At the r2SCAN level, the (0 0 1) facet of Rh3TiZr2 (Immm) (21.9 Å thick) shows a mean nearest-neighbour distance of 2.649 Å, a slab thickness between the outermost nuclei of 19.60 Å and a shortest interatomic contact of 2.568 Å.

At the BEEF-vdW level, the (0001) surface of Mg2In7 (P-31m) (21.9 Å film) shows a theoretical band gap of 0.00 eV.

At the optB86b-vdW level, Ir substituting for Co in Co2HfSi2 (I4/mmm) (1 in 10) (remark: doubtful: it includes the strain energy of another functional's geometry) shows a substitution energy of -0.07 eV.

At the HSE06 level, a neutral Rh-on-Ni antisite in Rh2NiGa3 (P4/mmm) (24-atom cell) shows a density of states within about 0.4 eV of the Fermi energy of 0.289 states/eV per atom.